Computed values

According to HSE06, a (100) film of CaAuGa (about 8 Å thick (on the ordered crystal's own axes), with Y for the outermost Ca) has an electronic density of states near the Fermi level (within about 0.2 eV) of 0.452 states/eV per atom.
According to PBEsol, the (110) surface of MnRuNiGa (F-43m) (4.1-Å-thick slab) has an electronic density of states near the Fermi level (within about 0.2 eV) of 0.960 states/eV per atom and a maximum site-projected spin moment of 3.142 μB.
At the PBEsol level, the (100) surface of Rh4Zn3Sb (I4/mmm) (8.6-Å-thick slab) shows an electronic density of states near the Fermi level (within about 0.2 eV) of 0.494 states/eV per atom.
According to PBEsol, the (100) surface of Ba3In2Ge2 (Immm) (4.5-Å-thick slab) (remark: doubtful) has an electronic density of states near the Fermi level (within about 0.2 eV) of 0.949 states/eV per atom.
According to r2SCAN+SOC, the (110) surface of Ti2TaNbC4 (P4mm) (6.6 Å film) has an electronic density of states near the Fermi level (within about 0.2 eV) of 0.240 states/eV per atom.
According to PBEsol, the (110) surface of La8PtAu2 (C2/m) (10.0-Å-thick slab) has an electronic density of states near the Fermi level (within about 0.2 eV) of 1.371 states/eV per atom.
At the HISS level, the (10-10) surface of MnCoGe (P6_3/mmc) (10.4-Å-thick slab) shows an electronic density of states near the Fermi level (within about 0.2 eV) of 0.271 states/eV per atom, a degree of spin polarisation around EF of -26.07 % and a maximum site-projected spin moment of 4.007 μB.
According to HSE06, the (110) surface of Mg5Ni (P4/mmm) (8.8 Å film) has an electronic density of states near the Fermi level (within about 0.2 eV) of 0.431 states/eV per atom.
At the r2SCAN level, the (001) surface of Ag4Cu (C2/c) (9.2-Å-thick slab) shows an electronic density of states near the Fermi level (within about 0.2 eV) of 0.303 states/eV per atom.
At the HSE06 level, the (11-20) surface of HfPd2P2 (P-3m1) (3.9-Å-thick slab) shows an electronic density of states near the Fermi level (within about 0.2 eV) of 0.291 states/eV per atom.
At the HSE06 level, the (110) surface of ZrTi2C3 (I4/mmm) (8.9-Å-thick slab) shows an electronic density of states near the Fermi level (within about 0.2 eV) of 0.119 states/eV per atom.
At the vdW-DF2 level, the (010) surface of NbCo6Al5 (Cmmm) (6.1-Å-thick slab) shows an electronic density of states near the Fermi level (within about 0.2 eV) of 0.836 states/eV per atom and a degree of spin polarisation around EF of -9.82 %.
According to HSE06, the (001) surface of ScCu2Si (Cmcm) (6.3 Å film) has an electronic density of states near the Fermi level (within about 0.2 eV) of 0.397 states/eV per atom.
At the LDA level, the (110) surface of UAu2Al2 (Cmme) (4.3-Å-thick slab) (remark: not the ground state) shows an electronic density of states near the Fermi level (within about 0.2 eV) of 2.482 states/eV per atom and a degree of spin polarisation around EF of 65.52 %.
According to LDA, a (101)-oriented film of Sc2Sb (~7 Å thick) has an electronic density of states near the Fermi level (within about 0.2 eV) of 1.321 states/eV per atom.
At the r2SCAN level, InSn3Se4 (P4/mmm) shows an electronic density of states near the Fermi level (within about 0.2 eV) of 0.187 states/eV per atom.
According to HSE06, the (101) surface of Pd2Al (I4/mmm) (14.1-Å-thick slab) (remark: doubtful) has an electronic density of states near the Fermi level (within about 0.2 eV) of 0.327 states/eV per atom.
At the OFR2 level, SrMgAg2Zn2 (P-3m1) shows an electronic density of states near the Fermi level (within about 0.2 eV) of 0.417 states/eV per atom.
At the r2SCAN+SOC level, the (110) surface of Ti2NbPd (P4/mmm) (4.5 Å film) shows an electronic density of states near the Fermi level (within about 0.2 eV) of 1.615 states/eV per atom.
At the HSE06 level, TiTa2NbC4 (P4/mmm) (remark: doubtful) shows an electronic density of states near the Fermi level (within about 0.2 eV) of 0.284 states/eV per atom.
At the PBEsol level, LiIrF6 (R-3) shows an electronic density of states near the Fermi level (within about 0.2 eV) of 0.835 states/eV per atom, a degree of spin polarisation around EF of -99.99 % and a maximum site-projected spin moment of 0.983 μB.
According to r2SCAN+SOC, the (0001) surface of Pd3Au3Ag (P6_3/m) (11.7-Å-thick slab) has an electronic density of states near the Fermi level (within about 0.2 eV) of 0.571 states/eV per atom.
According to PBEsol, the (11-20) surface of Ni2In2Bi (P3m1) (6.6-Å-thick slab) has an electronic density of states near the Fermi level (within about 0.2 eV) of 0.504 states/eV per atom.
According to HSE06, the (100) surface of La2YSb2 (P4/mbm) (12.5 Å film) has an electronic density of states near the Fermi level (within about 0.2 eV) of 0.906 states/eV per atom.
According to HSE06, the (11-20) surface of BaRhAg2In4 (R-3m) (11.5-Å-thick slab) (remark: doubtful) has an electronic density of states near the Fermi level (within about 0.2 eV) of 0.331 states/eV per atom.
At the SOGGA level, the (100) surface of Ni2Cu13 (P-1) (8.1-Å-thick slab) shows an electronic density of states near the Fermi level (within about 0.2 eV) of 0.468 states/eV per atom.
At the HISS level, the (001) surface of V4Pd5 (I4/mmm) (5.5 Å film) shows an electronic density of states near the Fermi level (within about 0.2 eV) of 0.481 states/eV per atom.
At the optB88-vdW level, the (010) surface of BaMgAl2Si (Imm2) (9.2-Å-thick slab) (remark: doubtful) shows an electronic density of states near the Fermi level (within about 0.2 eV) of 0.576 states/eV per atom.
At the PBEsol level, the (100) surface of Sn2HgBi2 (P4/mbm) (4.3-Å-thick slab) shows an electronic density of states near the Fermi level (within about 0.2 eV) of 0.137 states/eV per atom.
At the PBEsol level, a (10-10)-oriented film of Y3NiIn5 (film thickness ~13 Å, plane indexed on the ordered lattice, Ga replacing the outermost In atoms) shows an electronic density of states near the Fermi level (within about 0.2 eV) of 0.563 states/eV per atom.
At the HSE06 level, the (100) surface of CoIn2 (Fddd) (5.2-Å-thick slab) shows an electronic density of states near the Fermi level (within about 0.2 eV) of 0.364 states/eV per atom, a degree of spin polarisation around EF of 12.66 % and a maximum site-projected spin moment of 1.888 μB.
According to HSE12s, the (010) surface of HfRhAs (Pnma) (7.8-Å-thick slab) has an electronic density of states near the Fermi level (within about 0.2 eV) of 0.349 states/eV per atom.